compound & space group & system & functional & E_surf [J m-2] \\
\hline
ScRhAl5 & P4/mmm & (100) surface plane & r2SCAN meta-GGA & 1.64 \\
Ta2Cu & I4/mcm & (112) surface plane & r2SCAN meta-GGA & 2.68 \\